Simulation summary

| formula | symmetry | method | transverse speed of sound in a polycrystal [km/s] | elastic Debye temperature [K] |
|---|---|---|---|---|
| tetragonal Fe3CoNi2 | P4/mmm | DFT-PBEsol | 3.144 | 473.4 |
| Rb2CuAuC4 | Pmmm | DFT-PBEsol | 1.927 | 218.3 |
| tetragonal LuScAs2O8 | I-4 | MACE-MPA-0 (machine-learned potential) | 3.157 | 471.2 |
| monoclinic Na2Pb2Se3 | C2/m | DFT-PBEsol | 1.470 | 153.8 |